First-principles data

Within r2SCAN on r2SCAN+rVV10 geometries, a surface Cu atom (bonded to 9 Cu, and to N of the adsorbate; 0.1 Å above the adsorbate-free surface's top heavy atom) beside intact adsorbed NH3 on bare Cu(111) (coverage 1.14 per nm²) is found to have an initial-state Bader charge of Cu (no core hole) of 0.17 e and a net Bader charge of the core-ionized copper atom, core-hole charge included of 0.67 e.